Calculated properties

* Pt2CuAl2 (P4/mbm), Ir on the Pt site (Ir_{Pt}), 1 of 12 replaced: SOGGA (remark: doubtful: it includes the strain energy of another functional's geometry) energy of substitution 0.42 eV
* Sr2MgS3(10-10) surface (P-3m1), thickness t = 10.5 Å: DFT (PBEsol) calculated lowest direct bandgap 1.447 eV